Computed values

formula & space group & system & theory & remark & result \\
\hline
Na2ZnSiO4 & Pc & +2.4% biaxial strain in the (001) plane & PBE & - & E(ε) − E(0) 3.825 meV atom⁻¹; mean biaxial stress (tension positive) 2.135 GPa \\
CGe₄Si₃Sn₂ & Imm2, orthorhombic & +1% biaxial strain in the (001) plane & PET-OMAD-S (machine-learned potential) & - & E(ε) − E(0) 1.482 meV atom⁻¹; mean biaxial stress (tension positive) 1.105 GPa \\
Al2O3 & R-3 & +4.5% shear strain between [1-100] and [0001] & RPBE & - & E(ε) − E(0) 5.238 meV atom⁻¹; shear component of the stress tensor 3.922 GPa \\
GaAlP2 & P-4m2 & +0.5% biaxial strain in the (001) plane & GFN1-xTB (tight binding) & - & E(ε) − E(0) 0.357 meV atom⁻¹; mean biaxial stress (tension positive) 0.516 GPa \\
RuNiCl6 & - & sheet, -0.5% biaxial strain in its plane & LDA & - & E(ε) − E(0) 0.367 meV atom⁻¹; average in-plane stress σ_2D (+ tensile, − compressive) -0.317 N/m \\
Fe₆NiPt & P4/mmm, tetragonal & -1.5% biaxial strain in the (110) plane & EAM (force field) & doubtful: it relaxed to a cell whose proportions differ from the given one's by over 8% & E(ε) − E(0) 2.985 meV atom⁻¹; mean biaxial stress (tension positive) -2.725 GPa \\
rock-salt SnTe & - & -1% biaxial strain in the (001) plane & PBEsol & - & E(ε) − E(0) 2.960 meV atom⁻¹; mean biaxial stress (tension positive) -1.454 GPa \\
BaSrNb2O6 & P4/mmm & +2% biaxial strain in the (100) plane & SevenNet-l3i5 (machine-learned potential) & - & E(ε) − E(0) 11.60 meV atom⁻¹; mean biaxial stress (tension positive) 6.391 GPa \\
Al₂CoO₄ & Fd3̄m, cubic & -3.6% uniaxial strain along [110] & PET-OMat-S (machine-learned potential) & - & E(ε) − E(0) 9.972 meV atom⁻¹; uniaxial stress σ (positive in tension) -9.613 GPa \\
Mo₄S₃Se₃Te₂ & Pm, monoclinic & -1% biaxial strain in the (001) plane & PET-MAD-S 1.6+D3(BJ) (machine-learned potential) & - & E(ε) − E(0) 2.310 meV atom⁻¹; mean biaxial stress (tension positive) -1.839 GPa \\
MnNi₆Pt₅ & P4/mmm, tetragonal & +1% biaxial strain in the (001) plane & PET-OMat-S (machine-learned potential) & - & E(ε) − E(0) 1.808 meV atom⁻¹; mean biaxial stress (tension positive) 2.141 GPa \\
AlGaIn₂Sb₄ & Pm, monoclinic & -0.8% biaxial strain in the (100) plane & PBEsol & - & E(ε) − E(0) 0.915 meV atom⁻¹; mean biaxial stress (tension positive) -0.569 GPa \\
tetragonal scheelite BiO₄V & - & +0.75% uniaxial strain along [110] & PBEsol & - & E(ε) − E(0) 0.289 meV atom⁻¹; uniaxial stress σ (positive in tension) 1.140 GPa \\
MoSSe₄Te₃W₃ & Pm, monoclinic & +1.12% shear strain between [100] and [010] & PET-MAD-S 1.6+D3(BJ) (machine-learned potential) & - & E(ε) − E(0) 0.627 meV atom⁻¹; shear component of the stress tensor 0.763 GPa \\
Ga₂In₂Se₃Te & - & atomically thin sheet, +1.5% biaxial strain in its plane & MACE-MPA-0+D3(BJ) (machine-learned potential) & - & E(ε) − E(0) 3.456 meV atom⁻¹; average in-plane stress σ_2D (+ tensile, − compressive) 1.045 N/m \\
PbSSnTe & Pmm2, orthorhombic & -0.5% biaxial strain in the (001) plane & SevenNet-l3i5 (machine-learned potential) & - & E(ε) − E(0) 0.276 meV atom⁻¹; mean biaxial stress (tension positive) -0.281 GPa \\
Ni4GeSi3 & Pm & +3.38% shear strain between [001] and [100] & PET-OMat-S (machine-learned potential) & - & E(ε) − E(0) 5.164 meV atom⁻¹; shear component of the stress tensor 3.913 GPa \\
HgSeTeZn & Pmm2, orthorhombic & +1% biaxial strain in the (100) plane, other dimensions held & Stillinger-Weber (force field) & - & E(ε) − E(0) 2.181 meV atom⁻¹; mean biaxial stress (tension positive) 1.232 GPa \\
CMgSeSn & R3m, rhombohedral & -1.6% uniaxial strain along [11-20] & RPBE & - & E(ε) − E(0) 1.231 meV atom⁻¹; uniaxial stress σ (positive in tension) -1.093 GPa \\
rhombohedral AsF₆K & - & -3% uniaxial strain along [11-20] & PBE & - & E(ε) − E(0) 0.661 meV atom⁻¹; uniaxial stress σ (positive in tension) -0.360 GPa \\
S₃SeW₂ & - & atomically thin sheet, -1.5% uniaxial strain along a shortest lattice vector & Stillinger-Weber (force field) & - & E(ε) − E(0) 2.545 meV atom⁻¹; in-plane uniaxial stress (+ tensile, − compressive) -1.884 N/m \\
polar orthorhombic HfO₂ & Pca2₁, orthorhombic & +2.4% uniaxial strain along [100], other dimensions held & PBEsol & - & E(ε) − E(0) 7.136 meV atom⁻¹; uniaxial stress σ (positive in tension) 8.190 GPa \\
wurtzite SeZn & P6₃mc, hexagonal & -1% biaxial strain in the (0001) plane & PET-MAD-S 1.6 (machine-learned potential) & - & E(ε) − E(0) 1.785 meV atom⁻¹; mean biaxial stress (tension positive) -1.278 GPa \\
Na₂NbO₆Ta & R3, rhombohedral & +1.5% shear strain between [1-100] and [0001] & PBEsol & - & E(ε) − E(0) 0.245 meV atom⁻¹; shear component of the stress tensor 0.405 GPa \\